Calculated properties

We ran r2SCAN meta-GGA on orthorhombic Sb2SiO5 (Cmc21, orthorhombic) and found that its total magnetic moment per atom is 0.00 Bohr magnetons per atom.
When monoclinic Hf8C3N2 (C2/m, monoclinic) is calculated with r2SCAN meta-GGA, the total magnetic moment per atom is 0.00 Bohr magnetons per atom.
When orthorhombic LiGaWMo2O8 (Cmc21, orthorhombic) is calculated with HSE06 hybrid DFT, the total magnetic moment per atom is 0.00 Bohr magnetons per atom.
We ran r2SCAN+rVV10 on cubic Cs3TlSiTe4 (P-43n, cubic) and found that its total magnetic moment per atom is 0.00 Bohr magnetons per atom.
We ran r2SCAN+rVV10 on cubic Ba3Rh2F12 (Pn-3m, cubic) and found that its total magnetic moment per atom is 0.00 Bohr magnetons per atom.
We ran r2SCAN meta-GGA on orthorhombic Ca2Pd4Sn3 (Cmce, orthorhombic) and found that its total magnetic moment per atom is 0.00 Bohr magnetons per atom.
When orthorhombic Cd2ZnO3 (Imm2, orthorhombic) is calculated with r2SCAN+rVV10, the total magnetic moment per atom is 0.00 Bohr magnetons per atom.
We ran r2SCAN meta-GGA on Rh3Sn2Bi (P6mm) and found that its total magnetic moment per atom is 0.00 Bohr magnetons per atom.
When CdZnTeS (Pmm2) is calculated with HSE06 hybrid DFT, the total magnetic moment per atom is 0.00 Bohr magnetons per atom.
We ran r2SCAN meta-GGA on rhombohedral TlBiHfTiO6 (R3m, rhombohedral) and found that its total magnetic moment per atom is 0.00 Bohr magnetons per atom.
When orthorhombic Bi4Ni4O11 (Pnma, orthorhombic) is calculated with r2SCAN+U, the total magnetic moment per atom is 0.00 Bohr magnetons per atom.
We ran r2SCAN meta-GGA on tetragonal Li2Pd2H3 (P4/mmm, tetragonal) and found that its total magnetic moment per atom is 0.00 Bohr magnetons per atom.